Calculated properties

* amorphous In-Zn-O with In:Zn = 1:1, H atom (neighbours In at 1.80 Å (which has 4 O), In at 1.82 Å (5 O); nearest O at 2.53 and 2.58 Å; H at 2.25 Å) at an O vacancy holding two H (charge 0; as two H on metals; the missing O was bonded to 4 In; nearest metals In at 2.1 Å, In at 2.2 Å, In at 2.2 Å, In at 2.3 Å and Zn at 3.5 Å): LAK on r2SCAN geometries (remark: such values missed their lab check, which had only other elements; a learned potential made the glass) C_Q(²H) 0.094 MHz, EFG asymmetry parameter η 0.01
* polar orthorhombic (Pca21) ZrO2, (001) film at 0% biaxial strain: r²SCAN (remark: not checked against measurements) cell parameter a 5.286 Å, cell length b 5.072 Å, c-axis lattice constant 5.097 Å
* (2×1) Si(100) with Br on every dimer atom, one each, etch step (*Si)2(*SiBr)SiBr + HBr(g) → (*Si)2SiBr2 + *SiHBr (HBr breaking the Si-Si dimer bond), cell area 1.18 nm²: ωB97M-V//r2SCAN+rVV10 (remark: r2SCAN+rVV10 missed its lab check on barriers) activation barrier relative to the adsorbed state 2.18 eV, transition-state energy vs. reactants at infinite separation 1.98 eV, reverse barrier 1.57 eV, largest cumulative energy rise between any state and a later one on the reaction pathway 2.18 eV
* aqueous C6H20N4²⁺, singlet, protonated at amine N ×2; ligand, in any protonation state: triethylenetetramine: B3LYP-D4/C-PCM with no outer waters maximum harmonic frequency ω_max 3574 1/cm
* TiN(111), with a full layer of O in the places of the next N, and H on one O in three, HfCl4 adsorbed on a full inhibitor layer of trimethoxy(propyl)silane (bound by Si(nPr)(OMe)3 + H* → SiC5H13O2* + CH4O; 1.8 per nm²), 1.62 nm² cell, gas at 10 Pa: transition-state theory on rev-vdW-DF2//r2SCAN+rVV10 (remark: not checked against measurements; with estimated vibrations) log10(equilibrium coverage) of the molecularly adsorbed species at 250 °C, as a fraction of sites and with reactions neglected -8.7
* gas-phase dissociative ionization e⁻ + MeCpH → MeCp⁺ + H + 2 e⁻, parent molecule: 1-methylcyclopentadiene: r2SCAN-D4//ωB97X-D3(BJ) (remark: a ground state's spin is unsure) thermochemical threshold at 0 K 11.04 eV
* hexagonal lanthanum oxide, vacant O site, 4-fold La-coordinated O site, mean distance 2.39 Å, total magnetic moment 0 μB for q = +2 and 1 μB for q = +1, metastable configuration for q = +1: HISS (remark: this method missed its lab check) charge-state transition level (+/2+) referenced to the VBM 4.31 eV, charge-state transition level (+/2+) under the CBM 1.58 eV
* hydrogenated amorphous silicon carbide (a-SiC:H, 42 at.% H, Si40C44H60 cell), reaction Si-CH3 + HCl → Si-Cl + CH4 of one molecule with one Si-CH3 bond, at one 1.89 Å bond picked for a low product, with the attacked Si bonded to 4 C, and the leaving C to 3 H and 1 Si at angles of 104°, 109° and 122° to the bond: rev-vdW-DF2 on r2SCAN+rVV10 geometries (remark: not checked against measurements; the glass is a bond-switching model) E(pre-reaction complex) − E(empty glass) − E(free molecule) -0.31 eV
* isolated neutral Kr–Bi atom pair, energy: CM frame, scattering: classical, potential: repulsive part, state: lowest found: scalar-relativistic CCSD(T) (remark: not checked against measurements) diffusion cross section at 100 eV 5.80 Å², diffusion cross section at 300 eV 3.60 Å², diffusion cross section at 1000 eV 2.02 Å², diffusion cross section at 3000 eV 1.10 Å²
* the gas-phase dissociative ionization e⁻ + ReO(NMe2) → Re(NMe2) + O⁺ + 2 e⁻: r2SCAN-D4//ωB97X-D3(BJ) (remark: not checked against measurements) thermochemical threshold at 0 K 21.09 eV
* rhodium silicide (Pnma), random vacancies on the Rh sublattice, 6.0 defects per 100 lattice sites, i.e. 12% of the Rh sublattice: GGA-PBEsol typical nearest-neighbor distance d(Rh–Rh) 2.85 Å, typical shortest Rh–Si distance for each Rh atom 2.39 Å, typical nearest-neighbor distance d(Si–Si) 2.63 Å
* dissociative attachment process e + HfH2 → H⁻ + HfH in the gas phase: r2SCAN-D4//ωB97X-D3(BJ) (remark: not checked against measurements) thermochemical threshold at 0 K 2.30 eV
* hydroxylated bixbyite In2O3(111), OH_br density = 3.4 nm⁻² (br = bridging), reaction O-H* + HfCl4 → O-HfCl3* + HCl (first ligand exchange), surface supercell of 1.78 nm²: r2SCAN+rVV10 (remark: this method missed its lab check on barriers; the saddle may be that of another motion) activation barrier relative to the adsorbed state 1.41 eV, saddle-point energy relative to the separated reactants -1.31 eV
* amorphous phase of In-Ga-Zn-O with 3:2:1 cation stoichiometry, O atom (bonded to 2 In and 1 Ga; 2.77 Å from the defect) at interstitial H (charge -1; as H on metal; nearest metals Zn at 1.8 Å, In at 1.9 Å, Ga at 2.9 Å, Zn at 3.1 Å and In at 3.1 Å): HSE06 on r2SCAN geometries (remark: such values missed their lab check; a learned potential made the glass; usually not the lowest form at this charge) C_Q (e²qQ/h) of ¹⁷O 5.25 MHz
* aqueous reaction in which the HO2⁻ anion oxidizes the silicon–germanium bond of the SiGe model cluster Si(OH)3-GeH3, 3 additional explicit water molecules, 1 M etchant, stepwise oxidation: LC-ωPBE-D3(BJ)/SMD//B3LYP-D4 (remark: this method missed its lab check) ΔG(separated reactants → reactant complex) at 25 °C -17.5 kJ mol⁻¹, relative Gibbs energy of TS1 (Si-O formation, 25 °C, separated reactants taken as zero) 25.6 kJ mol⁻¹, Gibbs free energy change for forming the intermediate adduct from the separated reactants at 25 °C 8.8 kJ mol⁻¹, ΔG(TS2) vs. separated reactants (Ge–O forming, Si–Ge and O–O breaking, H transfer, 25 °C) 46.3 kJ mol⁻¹, ΔG(separated reactants → product complex) at 25 °C -463.2 kJ mol⁻¹
* ZrNiSb (Pnma), r2SCAN structure, axes b < a < c: GGA-PBEsol mean Fermi velocity vF 3.15 ×10⁵ m/s
* HF2⁻-induced rupture of the Si–Br bond of SiH3-Br in aqueous media, extra explicit waters: 3, etchant: 1 M, mechanism: associative: LC-ωPBE-D3(BJ)/SMD//B3LYP-D4 (remark: this method missed its lab check; rough, as its top isn't a saddle) Gibbs free energy barrier at 25 °C (largest rise from the reactants or any preceding minimum) 29.5 kJ mol⁻¹, log10 k (Eyring, per bond, k in s⁻¹, 25 °C, 1 M etchant) 7.6
* zinc-blende gallium arsenide (F-43m), Al_i migration, path: the lowest for long-range travel, charge +3: r²SCAN diffusion energy barrier 0.92 eV
* reaction RuH2(PF3)4(g) + 3/2 [Al(CH3)2Cl]2(g) + 1/2 H2(g) → RuAl(s) + 2 Al(CH3)3(g) + 4 PF3(g) + 3 HCl(g): ωB97M-V with measured sublimation enthalpies and rev-vdW-DF2's formation energy of the solid (remark: this method missed its lab check) enthalpy change of the reaction at 298 K 6.38 eV
* amorphous InGaZnO4 film surface with an areal OH density of 6.9/nm², reaction O-H* + Hf(NMe2)4 → O-Hf(NMe2)3* + HNMe2 (Hf(NMe2)4 = tetrakis(dimethylamido)hafnium) at a full inhibitor layer of (dimethylamino)trimethylsilane (bound by SiMe3(NMe2) + H* → SiC3H9* + C2H7N; 3.4 per nm²), less one molecule per cell,, supercell area of 1.16 nm²: optB88-vdW//r2SCAN+rVV10 (remark: not checked against measurements; one patch of a glass that a learned potential made; the slab has a lower form) ETS − E(separated reactants) 0.13 eV, activation energy from the adsorbed state 1.20 eV, transition-state destabilization by the inhibitor (positive if raised), inhibited minus uninhibited surface at their respective best sites 2.13 eV, reaction energy to the adsorbed products, relative to the separated reactants -0.57 eV, reaction energy from the separated reactants to the separated products -0.58 eV
* gaseous (tert-butylimido)tris(ethylmethylamido)tantalum (Ta(NtBu)(NEtMe)3), N atom (bonded to C and Ta), isolated gas-phase molecule: RPBE ΔSCF on r2SCAN+rVV10 geometries (remark: its lab check passed, but lacked some of these elements) N 1s core-electron binding energy (CEBE) relative to vacuum after calibration to a single measured line 401.47 eV, XPS chemical shift of N 1s vs. N bonded to 3 H in NH3(g) -4.05 eV
* amorphous SiO2 film surface with an areal OH density of 4.1/nm², tricarbonyl(trimethylenemethane)ruthenium adsorbed on a full inhibitor layer of trimethoxy(phenyl)silane (bound by SiPh(OMe)3 + H* → SiC8H11O2* + CH4O; 2.1 per nm²), less one molecule per cell,, supercell area of 1.45 nm²: transition-state theory on ωB97M-V//r2SCAN+rVV10 (remark: not checked against measurements; one patch of a glass that a learned potential made; the reference layer relaxed to a lower form; the slab has a lower form; with estimated vibrations) Arrhenius activation energy of molecular desorption at 250 °C 0.72 eV, log10 k_des (k_des in s⁻¹) for desorption of the intact molecule at 150 °C 9.0, log10 k_des (k_des in s⁻¹) for desorption of the intact molecule at 250 °C 10.7, log10 k_des (k_des in s⁻¹) for desorption of the intact molecule at 350 °C 11.8
* (Ca, Ta)-codoped w-GaN with Ca on 16.7% and Ta on 8.33% of cation sites, stress-free, one Ga36Ca8Ta4N48 SQS, most favourable unconstrained ferroelectric reversal path identified in a cell of 48 f.u.: HSE06 on r2SCAN+rVV10 geometries (remark: not checked against measurements) energy barrier to polarisation reversal, ΔEb 78.3 meV per formula unit
* amorphous SiO2 layer between (110)-oriented molybdenum electrodes with an additional 1.8 oxygen atoms per square nanometre, Si atom (bonded to 2 O at 1.64 to 1.65 Å and 4 Mo at 2.55 to 2.98 Å; 2.0 Å into the amorphous SiO2 from the electrode's outer plane) in a stack: PBEsol ΔSCF on r2SCAN geometries (remark: atoms' shifts narrowly missed their lab check; one small model of the interface; the stack has a lower, rebuilt form; the shift's zero is unsure by a few tenths of an eV; the frozen core made Si's shifts 12% too large in test molecules) ΔBE(Si 2p) vs. the mean in amorphous SiO2 at 3–5.5 Å from the metal -2.74 eV, initial-state component of the Si 2p BE shift (vs. mean BE 3–5.5 Å from the metal in a-SiO2) -0.88 eV, ΔBE(Si 2p) from final-state screening (vs. a-SiO2 average at 3–5.5 Å from the metal) -1.86 eV
* monoclinic gallium oxide, Cr-for-Ga substitution, Ga site with 6 O ligands, mean bond length 2.00 Å, net spin moment 2 μB when the charge is +1 and 3 μB when it is 0: DD-r2SCAN (remark: the host also self-traps holes; such values missed their lab check) classical (Franck-Condon) emission energy for radiative hole capture at charge 0 0.49 eV, E_abs for hole photoemission to the valence band from q = +1 (vertical) 2.54 eV
* vitreous TiO2, reaction Ti-O + HF → Ti-F + H-O of one molecule with one Ti-O bond, attack on Ti bonded to 6 O, cleaving one typical 1.95 Å bond to O that links 3 Ti, at 107° and 135° to that bond: PBE0-D3(BJ) on r2SCAN+rVV10 geometries (remark: the same calculation in r2SCAN+rVV10 missed its lab check on reaction energies; a learned potential made the glass; other bonds change too; the search is unsure in glasses with a metal; the molecule splits at another bond first; the attacked bond doesn't fully break) E(product) − E(empty glass) − E(free molecule) 0.25 eV
* p(2×1)-O/Mo(110) (0.5 ML, threefold hollow), C atom (bonded to 2 N, and to Mo of the surface) of intact adsorbed 1,3-dimethylimidazol-2-ylidene, adsorbate coverage of 0.89 per nm²: RPBE ΔSCF on r2SCAN+rVV10 geometries (remark: not checked against measurements) core-level C 1s binding-energy shift (relative to C bonded to 2 N in gaseous IMe, after adding the adsorbate-free surface's work function) 0.49 eV
* Si on Hf's site in a stack of monoclinic HfO2(001) between TaN(001) electrodes, 2.5 Å from the electrode's outer plane at interface 1, at a site bonded to 1 N + 6 O, 7.5×10¹³ per cm²: GGA-PBEsol (remark: one site in one model; includes a wider rearrangement of the stack; only its sign was checked against measurements) change in the barrier to electrons at the gate electrode (positive when the effective work function goes up) 0.05 eV
* In2O3 (Ia-3) with Nb on 6.25% of the In sites (1.9×10²¹ cm⁻³), periodic array of neutral dopants, site beside 6 O, at the undoped r2SCAN lattice, site symmetry 2, no spin-orbit coupling: r²SCAN (remark: not checked against measurements; another form is close in energy, and other methods may prefer it) ΔE on doping, lowest split VBM level (minority spin) -0.162 eV, minority-spin spectral weight carried by the lowest level arising from the splitting of the valence band maximum (VBM) 35 %, dopant-induced shift ΔE of the second-lowest sublevel of the minority-spin valence-band edge -0.094 eV, spectral weight of the next-to-lowest minority-spin level formed by the splitting of the top of the valence band 45 %
* Rh(C2H5)Cl2 on Rh(111): RPBE//rev-vdW-DF2 (remark: the same calculation in rev-vdW-DF2 missed its lab check) reaction energy to form it from solid rhodium and gaseous CH4, HCl and H2 1.39 eV
* HfSiO4 (I41/amd), interstitial H, charge 0, spin 1/2, about C2 symmetry, nucleus: Hf with 8 O at 2.11 to 2.26 Å, 4.14 Å from the atom with the most spin, mean of 2 alike: HSE (remark: this charge is never the stable one) integrated spin magnetization in the atom's Voronoi volume 0.007 electrons, p contribution to the site's PAW-sphere spin magnetisation 0.001 electrons, d-projected spin magnetization within the atom's PAW sphere 0.006 electrons
* TiF3* dissociation into TiF2* and F* on Si-terminated C54 TiSi2(111) with 8.8 Si adatoms per nm², A = 1.36 nm²: RPBE//rev-vdW-DF2 (remark: this method puts whole depositions too far uphill) reaction energy at infinite separation of the adsorbed species 0.02 eV